At the r2SCAN meta-GGA level, IrSrBa2O6 (Fm-3m) shows an electrons per atom (filled shells, Ba 5p) of 5.9, a band centre from the valence band top (filled shells, Ba 5p) of -11.88 eV, an electrons per atom (filled shells, Ir 5d) of 5.9, a band centre from the valence band top (filled shells, Ir 5d) of -5.08 eV, an electrons per atom (filled shells, O 2p) of 5.1 and a band centre from the valence band top (filled shells, O 2p) of -2.53 eV.